Q³ α-cristobalite SiO₂(101) surface (4.9 SiOH nm⁻²), band of the O-H stretch of OH bonded to Si (3 modes per cell) at the reacting site before the step O-H* + SiPh(OMe)3 → O-SiPh(OMe)2* + MeOH, 1.6 nm² cell by r²SCAN+rVV10 -> mean bond length ⟨r⟩ of the stretching bonds 0.964 Å, longitudinal Cartesian force constant between the bonded atoms 48.9 eV/Å²
baddeleyite-type hafnium(IV) oxide, interstitial C (Cᵢ), net spin 1 μB at charge -1 and 0 μB at charge -2, in a metastable form at charge -1 by HISS (remark: one charge is never the lowest (negative U); such barriers missed their lab check, and real ones can be far lower) -> classical e⁻ capture barrier (CCD curve crossing, q_initial = -1) 0.37 eV, Eb (Marcus), electron capture, q = -1 0.34 eV